When the ligand transfer F* + BI3 → I* + BFI2, which hands I to a top Al atom (originally bonded to 3 O and 3 F) on fluorinated α-Al₂O₃(0001), θ(F) = 15.3 nm⁻² (in-plane supercell area: 1.37 nm2) is calculated with transition-state theory on HSE06-D3(BJ)//r2SCAN+rVV10 (remark: r2SCAN+rVV10 missed its lab check on barriers; a surface atom is also pulled from its site), the log10 r (r in s⁻¹ per free site) from the gas phase at 1 Torr, 150 °C is -26.7, the log10 r (r in s⁻¹ per free site) from the gas phase at 1 Torr, 250 °C is -21.4, the log10 r (r in s⁻¹ per free site) from the gas phase at 1 Torr, 350 °C is -17.8, the log10 of the unimolecular rate constant in s⁻¹ at 150 °C, adsorbed state to transition state is -21.2, the log10 of the unimolecular rate constant in s⁻¹ at 250 °C, adsorbed state to transition state is -14.7 and the log10 of the unimolecular rate constant in s⁻¹ at 350 °C, adsorbed state to transition state is -10.3. We ran r2SCAN with HSE06 band edges on a substitutional rhenium impurity at the aluminum site in luzonite Ga₀.₇₅Al₀.₂₅As (ordered alloy) (remark: such peaks were too low in GaN) and found that its PL peak position for radiative electron capture by the +1 charge state is 1.19 eV. We ran rev-vdW-DF2 on the reaction Ni(tmeda)Cl2* → Ni(CH3N(CH2)CH2CH2N(CH3)CH3)Cl2* + H* on Ni/Si-terminated NiSi(111) precovered with 2.6 N(CH3)2 per nm² (1.54 nm² cell, tmeda: tetramethylethylenediamine) (remark: this method missed its lab check on clean surfaces' barriers; the barrier may be too low, as DFT didn't follow the whole path) and found that its ETS − E(gas-phase reactant) is 0.35 eV. We ran HSE06 on a substitutional tantalum impurity at the titanium site in rutile (TiO₂) (charge 0, spin 1/2, about C2v symmetry, nucleus: Ta with 6 O at 1.96 to 1.99 Å, part of the defect, 8.86 Å from the atom with the most spin) (remark: transition-metal guests' couplings missed their lab check; the defect's images may have set the spin's place; the PAW potential made test molecules' isotropic parts too large; the isotropic part lacks core polarization; in a test radical the isotropic part was over 25% off the all-electron value) and found that its isotropic part a_iso of the ¹⁸¹Ta hyperfine tensor is 1.86 MHz. When the reaction GaCl3(g) + H* → GaCl2* + HCl(g) (exchange with a surface group; the molecule's Cl atom bonds to the surface group's H atom, and the rest of the molecule stays on the surface) at a surface P atom on GaP(001)-(2×2):H (singly H-terminated dimers, 1.18 nm² in-plane cell) is calculated with HSE06-D3(BJ)//r2SCAN+rVV10 (remark: not checked against measurements), the ΔE_ads of the pre-reaction complex (negative when bound) is -1.99 eV, the reaction energy with reactants and products at infinite separation is 0.17 eV, the E(adsorbed products before desorption) − E(separated reactants) is -0.26 eV and the volatile by-product desorption energy is 0.43 eV. When the gas-phase dissociative electron attachment e⁻ + Ru(CO)(tBu-dad) → Ru(CO) + tBu-dad⁻ (tBu-dad: 1,4-di-tert-butyl-1,4-diazabutadiene) is calculated with ωB97M-V//ωB97X-D3(BJ) (remark: not checked against measurements; a ground state's spin is unsure), the 0 K thermochemical threshold energy is 2.27 eV. We ran r2SCAN on an In atom (neighbours O at 2.09, 2.15, 2.21, 2.22, 2.24 and 2.63 Å; nearest metal Zn at 3.13 Å; 5.18 Å from the defect) at an O vacancy holding one H (charge 0; as H on metal; the missing O was bonded to 1 In, 1 Ga and 2 Zn; nearest metals Ga at 1.6 Å, In at 2.0 Å, Zn at 2.6 Å, Zn at 2.7 Å and Zn at 2.7 Å) in amorphous mixed oxide of indium, gallium and zinc in the atomic proportions 5:1:6 (remark: not checked against measurements; a learned potential made the glass; it may ionize in a larger cell; this method's Ga and In couplings were 30 to 70% too small in two measured radicals; the isotropic part lacks core polarization; this form is never the stable one in HSE06) and found that its isotropic hyperfine interaction with the indium-115 nucleus is 153 MHz, its ¹¹⁵In HFCC (smallest-magnitude principal component) is 150 MHz, its intermediate-magnitude principal value of the ¹¹⁵In hyperfine tensor is 151 MHz and its largest-magnitude principal value of the ¹¹⁵In hyperfine tensor is 159 MHz. We ran r2SCAN on HSE06 geometries on Nb on Hf's site next to a vacancy of O in monoclinic HfO2 [P21/c] (charge -3, spin 1, on the O site with 3 Hf at a mean 2.08 Å, about C1 symmetry, nucleus: O with 3 Hf at 2.04 to 2.24 Å and 1 Nb at 2.23 Å, 2.23 Å from the atom with the most spin) (remark: the ground state is unsure; in a test radical the isotropic part was over 25% off the all-electron value) and found that its ¹⁷O hyperfine coupling (Axx + Ayy + Azz)/3 is -3.41 MHz and its anisotropic part b of the ¹⁷O hyperfine interaction (A∥ = a_iso + 2b) is -2.49 MHz.